Calculated properties

BaYCuSe3 (space group Cmcm), holes; r2SCAN + SOC (remark: The undoped crystal's own electrons and holes change the coefficient by 10 μV/K or more up to 10¹⁸ per cm³ at 900 K, and the second set's often at heavier doping and lower temperature too. Those values hang on the gap, and on giving electrons and holes the same relaxation time. r2SCAN usually makes a gap too narrow. HSE06 gives these bands a gap of 1.68 eV); S at carrier concentration 1e+18 cm⁻³ and T = 300 K: 450 uV/K; S at carrier concentration 1e+19 cm⁻³ and T = 300 K: 260 uV/K; S at carrier concentration 1e+20 cm⁻³ and T = 300 K: 119 uV/K; S at carrier concentration 1e+21 cm⁻³ and T = 300 K: 46 uV/K
Cs2 H4 Zn1 (space group Pnma, no. 62); r2SCAN meta-GGA; centre of the most intense infrared absorption band: 635 1/cm; maximum IR mode intensity: 1476 km/mol; combined IR intensity of all vibrational modes: 8068 km/mol; maximum polar LO phonon wavenumber: 1529 1/cm
Bi2 I1 O4 Tb1 (space group P4/mmm, no. 123), at 300 K; r2SCAN meta-GGA; force from third-order IFCs as % of that from second-order IFCs at classical thermal displacements: 16; percent 4-phonon contribution to τ⁻¹ of heat-carrying phonons: 13; coherence contribution to lattice thermal conductivity in percent: 3
Ba1 O3 Sr2 (space group P-3m1, no. 164), at 300 K; r2SCAN meta-GGA; κ_L: 4.2 W/m·K; k_L (no isotope scattering): 4.2 W/m·K; lattice thermal conductivity including grain-boundary scattering (100 nm grains): 3.0 W/m·K; thermal diffusivity due to phonons: 2.1 mm²/s; ρc_v: 2.05 MJ/(m³ K); specific-heat-weighted anharmonic phonon linewidth in percent of frequency: 3.8
O3 Sr1 Zr1 (space group Imma, no. 74), electron transport; r2SCAN + SOC; highest power factor normalised by the relaxation time at 300 K with a Seebeck coefficient of magnitude no less than 100 microvolts per K: 5.3 ×10¹⁰ W/(m K² s); highest power factor normalised by the relaxation time at 600 K with a Seebeck coefficient of magnitude no less than 100 microvolts per K: 33 ×10¹⁰ W/(m K² s)
N1 Ti2 Zn1 (space group P63/mmc, no. 194); r2SCAN meta-GGA; mean onsite force constant of the titanium atoms: 234 N/m; mean onsite force constant of the zinc atoms: 68 N/m; mean onsite force constant of the nitrogen atoms: 262 N/m
Au1 La1 Sn1 (space group F-43m, no. 216), at 300 K; r2SCAN meta-GGA; frequency ω at which the normalized cumulative κ_L reaches 50%: 25 1/cm; frequency ω at which the normalized cumulative κ_L reaches 90%: 107 1/cm
Bi2 S4 Sn3 Te2 (space group R-3m, no. 166), p-type carriers; r2SCAN + SOC (remark: The undoped crystal's own electrons and holes change the coefficient by 10 μV/K or more up to 10¹⁹ per cm³ at 300 K, up to 10²⁰ at 600 K and up to 10²⁰ at 900 K, and the second set's often at heavier doping and lower temperature too. Those values hang on the gap, and on giving electrons and holes the same relaxation time. r2SCAN usually makes a gap too narrow. HSE06 gives these bands a gap of 0.12 eV); S at carrier concentration 1e+18 cm⁻³ and T = 300 K: 83 uV/K; S at carrier concentration 1e+19 cm⁻³ and T = 300 K: 206 uV/K; S at carrier concentration 1e+20 cm⁻³ and T = 300 K: 136 uV/K; S at carrier concentration 1e+21 cm⁻³ and T = 300 K: 27 uV/K
Cl4 W1 (space group P-1, no. 2); HSE06 hybrid DFT; electronic part of the relative permittivity (ε_el): 3.90; index of refraction: 1.98; refractive index anisotropy (Δn): 0.382; normal-incidence reflectivity from ε_∞: 0.108; electronic polarizability: 14.5 Å³ per formula unit
F6 K2 U1 (space group P-62m, no. 189); r2SCAN+U and HSE06; maximum effective transverse piezoelectric coefficient e_31,f: 0.39 C/m²; highest piezoelectric harvester figure of merit: 2.9 GPa
Cu1 Sr1 Te3 Y1 (space group Cmcm, no. 63), p-type carriers; r2SCAN + SOC (remark: The undoped crystal's own electrons and holes change the coefficient by 10 μV/K or more up to 10¹⁹ per cm³ at 900 K, and the second set's often at heavier doping and lower temperature too. Those values hang on the gap, and on giving electrons and holes the same relaxation time. r2SCAN usually makes a gap too narrow. HSE06 gives these bands a gap of 0.97 eV); S at carrier concentration 1e+18 cm⁻³ and T = 900 K: 210 uV/K; S at carrier concentration 1e+19 cm⁻³ and T = 900 K: 384 uV/K; S at carrier concentration 1e+20 cm⁻³ and T = 900 K: 215 uV/K; S at carrier concentration 1e+21 cm⁻³ and T = 900 K: 71 uV/K
K1 Mg1 P1 (space group P4/nmm, no. 129); r2SCAN meta-GGA; u_rms of K along c at 298 K: 0.130 angstrom; rms vibrational amplitude of potassium in a direction perpendicular to c at 298 K: 0.141 angstrom; u_rms of Mg along c at 298 K: 0.111 angstrom; rms vibrational amplitude of magnesium in a direction perpendicular to c at 298 K: 0.093 angstrom; u_rms of P along c at 298 K: 0.104 angstrom; rms vibrational amplitude of phosphorus in a direction perpendicular to c at 298 K: 0.092 angstrom
ordered Cd0.75Zn0.25Se (space group P-43m, no. 215), p-type carriers; HSE06 + SOC; S at carrier concentration 1e+18 cm⁻³ and T = 300 K: 512 uV/K; S at carrier concentration 1e+19 cm⁻³ and T = 300 K: 317 uV/K; S at carrier concentration 1e+20 cm⁻³ and T = 300 K: 140 uV/K; S at carrier concentration 1e+21 cm⁻³ and T = 300 K: 45 uV/K
O2 S1 Sr2 Te1 Zn2 (space group P3m1, no. 156); r2SCAN meta-GGA; electronic part of the relative permittivity (ε_el): 4.99; ionic dielectric constant ε_ion: 6.01; index of refraction: 2.23; refractive index anisotropy (Δn): 0.259; normal-incidence reflectivity from ε_∞: 0.145; electronic polarizability: 23.2 Å³ per formula unit
Mg3Ta2O8 (space group Cmce), at 300 K; r2SCAN meta-GGA; force from third-order IFCs as % of that from second-order IFCs at classical thermal displacements: 15; percent 4-phonon contribution to τ⁻¹ of heat-carrying phonons: 3; coherence contribution to lattice thermal conductivity in percent: 6
FePSe (space group P21/c), holes; r2SCAN + SOC (remark: The undoped crystal's own electrons and holes change the coefficient by 10 μV/K or more up to 10¹⁹ per cm³ at 900 K, and the second set's often at heavier doping and lower temperature too. Those values, of which some even have their sign reversed, hang on the gap, and on giving electrons and holes the same relaxation time. r2SCAN usually makes a gap too narrow); S at carrier concentration 1e+18 cm⁻³ and T = 300 K: 788 uV/K; S at carrier concentration 1e+19 cm⁻³ and T = 300 K: 589 uV/K; S at carrier concentration 1e+20 cm⁻³ and T = 300 K: 392 uV/K; S at carrier concentration 1e+21 cm⁻³ and T = 300 K: 200 uV/K
B2 O4 Pd1 (space group I-42d, no. 122); r2SCAN meta-GGA (remark: signs depend on the cell's orientation); piezoelectric strain coefficient d14: 1.1 pC/N; piezoelectric strain coefficient d36: 0.9 pC/N
YSc(AsO4)2 (space group I-4m2), holes; HSE06 + SOC; S at carrier concentration 1e+18 cm⁻³ and T = 300 K: 720 uV/K; S at carrier concentration 1e+19 cm⁻³ and T = 300 K: 522 uV/K; S at carrier concentration 1e+20 cm⁻³ and T = 300 K: 328 uV/K; S at carrier concentration 1e+21 cm⁻³ and T = 300 K: 161 uV/K
Cr1 O6 Sr2 V1 (space group Fm-3m, no. 225), at 600 K; r2SCAN+U; force from third-order IFCs as % of that from second-order IFCs at classical thermal displacements: 21; percent 4-phonon contribution to τ⁻¹ of heat-carrying phonons: 21; coherence contribution to lattice thermal conductivity in percent: 17
Co1 O6 Pd1 Pt2 (space group Cmmm, no. 65); HSE06 hybrid DFT; electronic part of the relative permittivity (ε_el): 7.22; index of refraction: 2.69; refractive index anisotropy (Δn): 0.177; normal-incidence reflectivity from ε_∞: 0.209; electronic polarizability: 17.9 Å³ per formula unit
O3 Se1 Zn1 (space group P21/c, no. 14); r2SCAN meta-GGA; mean onsite force constant of the zinc atoms: 152 N/m; mean onsite force constant of the selenium atoms: 557 N/m; mean onsite force constant of the oxygen atoms: 236 N/m
Ni1 Ru1 Sn2 Ta2 (space group I-42d, no. 122), at 600 K; r2SCAN meta-GGA; frequency ω at which the normalized cumulative κ_L reaches 50%: 55 1/cm; frequency ω at which the normalized cumulative κ_L reaches 90%: 127 1/cm
laurionite-type Ba(OH)I, p-type carriers; r2SCAN + SOC; highest power factor normalised by the relaxation time at 300 K with a Seebeck coefficient of magnitude no less than 100 microvolts per K: 8.4 ×10¹⁰ W/(m K² s)
InAl11O17 (space group P63/mmc), at 300 K; r2SCAN meta-GGA; a-axis phonon thermal conductivity κ_ph: 8.0 W/m·K; κ_ph ∥ b: 8.0 W/m·K; κ_L along c: 3.8 W/m·K